Simulation summary

| Compound | Symmetry | Case | measured | Theory | Remark | Result |
|---|---|---|---|---|---|---|
| tin triphosphide | R-3m | pressure: 2 GPa | - | PET-MAD-S 1.6 (machine-learned potential) | without LO-TO splitting | highest-frequency Γ mode without LO–TO splitting 392 cm-1 |
| fcc nickel | - | - | saturation moment per atom = 0.62 μB (fcc) | DFT (LDA) | - | total magnetic moment per atom 0.56 Bohr magnetons per atom |
| NiCu3Al4 | P4/mmm | (110) biaxial strain, ε = -0.75% | - | PET-OMat-S (machine-learned potential) | - | E_strain 1.062 meV atom⁻¹; average in-plane normal stress (+ tensile, − compressive) -1.757 GPa |
| palladium(II) oxide | P63mc | - | - | DFT-PBEsol | - | near-Fermi-level density of states (DOS, window half-width ≈ 0.2 eV) 0.604 states/eV per atom; average vF 3.089 10⁵ m/s |
| ScNbO4 | Cmmm | - | - | CHGNet 0.3.0+D3(BJ) (machine-learned potential) | - | volume per atom 12.0 Å³/atom |
| pre-perovskite PTO | I4/m | (110) biaxial strain, ε = +2% | - | SevenNet-0 (machine-learned potential) | - | E_strain 4.610 meV atom⁻¹; average in-plane normal stress (+ tensile, − compressive) 2.316 GPa |
| CdLiBi | P4/nmm | - | - | DFT-r2SCAN | - | near-Fermi-level density of states (DOS, window half-width ≈ 0.2 eV) 0.291 states/eV per atom |
| FePdAsCl | Pmm2 | on the lattice of FeNiAsCl | - | DFT-PBEsol | - | total magnetic moment per atom 0.74 Bohr magnetons per atom |
| TiMoN2 | P-6 | - | - | PET-OMat-S (machine-learned potential) | - | Hill shear modulus 136.5 GPa; aggregate Young's modulus Y (VRH) 352.9 GPa; single-crystal elastic constant C11 440.4 GPa; single-crystal elastic constant C12 221.1 GPa; single-crystal elastic constant C13 164.2 GPa; single-crystal elastic constant C33 581.6 GPa |
| MnFe2 | P-3m1 | +1.5% biaxial (10-10) strain at constant perpendicular cell length | - | DFT-PBE | - | near-Fermi-level density of states (DOS, window half-width ≈ 0.2 eV) 1.224 states/eV per atom; average vF 2.704 10⁵ m/s; spin polarization near the Fermi level 54.60 %; maximum spin magnetic moment on a single atom 2.139 μB; E_strain 7.776 meV atom⁻¹; average in-plane normal stress (+ tensile, − compressive) 7.254 GPa |
| In2AlN3 | P-3m1 | - | - | PET-OMAD-S (machine-learned potential) | - | minimum optical phonon frequency ω_min at the Γ point (imaginary modes negative) 114.0 cm-1 |
| KCrVO4 | Pmmn | - | - | PBE+U | - | total magnetic moment per atom 0.00 Bohr magnetons per atom |
| HfTa2NbC4 | Cmmm | -3% uniaxial strain along [100] | - | PET-OMat-S (machine-learned potential) | - | E_strain 13.66 meV atom⁻¹; stress along the uniaxial loading direction (positive for tension) -12.95 GPa |
| CoNiSnSi | P4mm | - | - | PET-OMat-S (machine-learned potential) | - | single-crystal elastic constant C44 66.56 GPa; VRH Poisson's ratio 0.376 |
| YSc3Al4N8 | R-3m | - | - | rev-vdW-DF2 | - | hole conductivity effective mass (directional harmonic mean) 0.468 m_0 |
| gallium sesquisulfide | R-3c | - | Ga2S3 (Cc): band gap = 2.8 eV | DFT-PBEsol | doubtful | calculated smallest valence-to-conduction band gap at the same k-point 0.783 eV |